DFT results

GGA-PBEsol predicts that planar-constrained hexagonal h-GaN with 4.17% of the cations replaced by Be and 4.17% by Ti (σ = 0, single SQS configuration, Ga44Be2Ti2N48) (remark: not checked against measurements) has an energy relative to the wurtzite phase of 413.5 meV per formula unit.
r²SCAN predicts that an O atom (bonded to 2 In and 1 Ga; 3.66 Å from the defect) at interstitial H (charge -1; as a hydroxyl; nearest metals Ga at 2.3 Å, Ga at 2.6 Å, In at 2.7 Å, Ga at 2.8 Å and Ga at 3.1 Å) in amorphous In-Ga oxide (In:Ga = 1:5) (remark: such values missed their lab check; a learned potential made the glass; metals trap two of the electrons, and in HSE06 such forms are almost never as stable as charge +1) has a quadrupole coupling C_Q of ¹⁷O of 4.22 MHz and a field-gradient asymmetry η of 0.43.